Computed values

Calculations on a surface Ir atom (bonded to 9 Ir, and to Cl of the adsorbate; 1.2 Å below the adsorbate-free surface's top heavy atom) beside intact adsorbed AlCl3 on Ir(111)-(2×2) with 0.25 ML of O in fcc sites (coverage 0.98 × 10¹⁴ cm⁻²) with r2SCAN+rVV10 yield a smallest bonded Ir–Ir distance of 2.71 angstrom, a maximum bond distance r_max(Ir–Ir) of 2.74 angstrom and a r(Ir_surf–Cl_ads) of 2.44 angstrom.